At the HSE06 at r²SCAN's lattice level, the nitrogen-titanium pair (N(O)–Ti(Ga)) in beta-Ga₂O₃ (defect charge 0, pair on 3-fold O and 6-fold Ga sites, point group Cs) shows a N-Ti bond distance at the defect site of 1.780 angstrom.